Simulation summary

rSCAN run on Hg3Mg5S7Se (space group P3m1, #156), +2% (0001) biaxial strain, out-of-plane dimension fixed finished: calculated bandgap = 0.92 eV
AK13 run on Ti3PtS8 (space group R-3m, #166), biaxially strained by +3% in the (0001) plane finished: calculated bandgap = 0.89 eV
hybrid DFT (HSE06) run on sodium octafluorotantalate (Na3TaF8) (space group C2/c, #15) finished: calculated bandgap = 6.66 eV
M05-2X run on K3Na6SbAs2O12 (space group I222, #23) finished: calculated bandgap = 8.12 eV